DFT results

We ran hybrid DFT (HSE06) on interstitial C near the nitrided SiO₂/4H-SiC(112̄0) interface (d = 0.9 Å into 4H-SiC (interface 2), q = +2: 1 C + 2 Si bonded, q = -2: 4 Si bonded) (remark: one site in one model; the defect moves or rebonds away from this site; this method missed its lab check) and found that its Fermi level above the 4H-SiC VBM at which charge states +1 and 0 have equal formation energy is 1.14 eV, its ε(+1/0) relative to the conduction band minimum of 4H-SiC, measured downward is 1.99 eV, its (+1/0) charge transition level above the a-SiO₂ VBM is 3.74 eV and its (+1/0) charge transition level below the CBM of amorphous SiO₂ is 3.74 eV.